{"compound": "CeCu2Si2(100) surface", "space_group": "I4/mmm", "system": "6.0 Å thick film", "method": "r2SCAN meta-GGA", "surface energy [J/m2]": 1.74}
{"compound": "Mg2Rh(110) surface", "space_group": "Cmcm", "system": "12.4 Å thick film", "method": "vdW-DF3-opt1", "work function [eV]": 3.79}
{"compound": "Mg2GaBiO6", "space_group": "R3", "system": "neutral Va_Ga defect, 40-atom supercell, referenced to the pure elements", "method": "rMS-RPBEl", "remark": "doubtful: it includes the strain energy of another functional's geometry", "formation energy [eV]": 8.85}
{"compound": "BaTiO3", "space_group": "C2221", "system": "Sr substituting for Ba (site 1 of 2), 1 in 6", "method": "SOGGA", "remark": "doubtful: it includes the strain energy of another functional's geometry", "substitution energy [eV]": 0.17}
{"compound": "YAgSe2(001) surface", "space_group": "P2_12_12_1", "system": "20.4 Å thick film", "method": "r2SCAN+rVV10+SOC", "electron affinity [eV]": 4.46}
{"compound": "Sn3GeSe4", "space_group": "Pm", "system": "Bi_Se defect (site 1 of 4), substituted fraction x = 1/16", "method": "DFT-LDA", "computed widest gap near the Fermi level [eV]": 0.282, "computed gap between filled and empty levels [eV]": 0.000}
{"compound": "HfRhGe", "space_group": "P31m", "system": "neutral Ge vacancy (next to 3 Hf and 6 Rh), 27-atom cell", "method": "r2SCAN meta-GGA", "density of states within about 0.4 eV of the Fermi level [states/eV per atom]": 0.541}
{"compound": "Ni15Sn4Sb", "space_group": "P4/mmm", "system": "Bi_Sn defect (site 1 of 2), Bi doping level: 25%", "method": "SOGGA", "remark": "doubtful: the average over energy may be far from the value at the Fermi level itself, and can even change the other way", "density of states within about 0.4 eV of the Fermi level [states/eV per atom]": 0.672}
{"compound": "SrAgP(11-20) surface", "space_group": "P6_3/mmc", "system": "8.7 Å thick film", "method": "DFT (PBEsol)", "surface energy [J/m2]": 0.98}
{"compound": "Ge4STe3", "space_group": "Cm", "method": "r2SCAN meta-GGA", "computed widest gap near the Fermi level [eV]": 0.371, "computed gap between filled and empty levels [eV]": 0.371}
{"compound": "brownmillerite-type Sr2In2O5", "system": "Mn_In defect (6-fold site), substituted fraction x = 1/8", "method": "HSE06 hybrid DFT", "computed widest gap near the Fermi level [eV]": 2.552, "computed gap between filled and empty levels [eV]": 2.552, "net spin moment of the cell [μB]": 4, "largest spin moment on one atom [μB]": 3.489}
{"compound": "BaSrZn2", "space_group": "P4/mmm", "system": "neutral H_i defect, 32-atom supercell, referenced to the pure elements", "method": "DFT (PBEsol)", "formation energy [eV]": -0.43}
{"compound": "PtPd3Se8", "space_group": "C2/m", "method": "r2SCAN+rVV10", "lattice constant a [Å]": 9.901, "lattice constant b [Å]": 7.489, "lattice constant c [Å]": 8.158}
{"compound": "TiIr", "system": "(010) surface slab, thickness ≈ 8 Å, indexed as {110} in the underlying tetragonal cell", "method": "HSE06 hybrid DFT", "work function [eV]": 4.50}
{"compound": "AlGa2Si3P3", "space_group": "Cm", "method": "DFT (PBEsol)", "volume [Å³/atom]": 20.2}
{"compound": "MnAlSi", "space_group": "I4mm", "system": "(110) surface, 8.5 Å film", "method": "r2SCAN meta-GGA", "net magnetic moment [μB/atom]": 0.33}
{"compound": "Na2Li4W3O12", "space_group": "P-1", "method": "DFT (PBEsol)", "formation energy [eV/atom]": -2.23}
{"compound": "LaTi2Rh2", "space_group": "I4/mmm", "system": "neutral Ti_La defect, 25-atom supercell, referenced to the pure elements", "method": "r2SCAN meta-GGA", "remark": "doubtful: a missing or small moment may come from starting with too little spin, or none", "formation energy [eV]": 2.09}
{"compound": "PdP2S6", "space_group": "C2", "system": "two-dimensional structure, 2-layer-thick film", "method": "HSE06+D3", "remark": "doubtful", "mean electron effective mass [m_e]": 0.77}
{"compound": "RhPt2Sn4(10-11) surface", "space_group": "R-3m", "system": "3.6 Å thick film", "method": "r2SCAN meta-GGA", "surface energy [J/m2]": 0.88}
{"compound": "Ti2In", "space_group": "I4/mmm", "system": "Pb_In defect, substituted fraction x = 1/9", "method": "r2SCAN meta-GGA", "substitution energy [eV]": 0.29}
{"compound": "Sc6Zr2O", "space_group": "C2/m", "method": "DFT (PBEsol)", "density of states within about 0.2 eV of the Fermi level [states/eV per atom]": 1.397, "shear modulus (Hill average) [GPa]": 28.72, "Young's modulus (Hill average) [GPa]": 76.16, "Poisson's ratio (Hill average)": 0.326, "longitudinal speed of sound in a polycrystal [km/s]": 5.123, "transverse speed of sound in a polycrystal [km/s]": 2.603}
{"compound": "tantalum disulfide (TaS2)", "space_group": "R-3m", "system": "Ge_S defect (site 1 of 2), Ge doping level: 25%", "method": "r2SCAN+rVV10", "lattice constant a [Å]": 3.271, "lattice constant c [Å]": 37.90, "mean distance from the doped site to its 3 nearest neighbours [Å]": 2.806, "change in volume per atom [%]": -0.780}
{"compound": "CaLa2Ir(11-20) surface", "space_group": "R-3m", "system": "4.1 Å thick film", "method": "HSE06 hybrid DFT", "computed band gap [eV]": 0.00}